Q: What does DFT (r2SCAN) give for GaAu4Mn [P-1]?
A: The electrons per atom (filled shells, Ga 4p) is 2.5 and the band centre from the Fermi level (filled shells, Ga 4p) is -4.35 eV.

Q: What does DFT (r2SCAN) give for the 193Ir Mössbauer spectrum of Ti2IrCu [Cmcm]?
A: The isomer shift against Ir metal (Ir) is 2.20 mm/s.

Q: What does DFT (r2SCAN) give for Sr3CaAl8 [R3m]?
A: The wavelength (dip in reflectance) is 520 nm and the reflectance (dip in reflectance) is 51 %.

Q: What does DFT (r2SCAN) give for ZnCu3Si [R-3m]?
A: The interband ε2 (3 eV) is 11 and the interband ε2 (5 eV) is 6.5.